1. A-type lanthanum oxide, nitrogen-for-oxygen substitution (N$_\text{O}$), N↑ − N↓ equivalent to 1 μB at q = +2 and 0 μB at q = +1: HISS + one-dimensional multiphonon theory with HSE06 coupling (remark: one charge is never the lowest (negative U); the host also self-traps holes; such values missed their lab check badly, and real capture can be far faster) σ$_{p}$(T = 300 K) for direct multiphonon capture of a hole at a defect of charge +1 3e-21 cm²
2. clean Ir(111), Ir atom (bonded to 5 C, and to 3 Ir of the surface) of intact adsorbed (1,3-cyclohexadiene)(methylcyclopentadienyl)iridium, adsorbate coverage of 0.98 per nm²: RPBE ΔSCF on r2SCAN+rVV10 geometries (remark: its lab check passed, but had no case like this; partly dissociated, with a bond stretched by over 18%; less sure for a transition metal in a compound) E$_{B}$(Ir 4f7/2) (E$_{F}$ = 0, calibrated to one experimental line) 60.83 eV, ΔBE(Ir 4f7/2) vs. the substrate peak 0.03 eV